Computed values

Crystal  Space group  System  Method  DFT (RPBE) adsorption energy for H* [eV]
ordered Hf2.5Zr1.5N  Ibam  (021) surface  RPBE  -0.68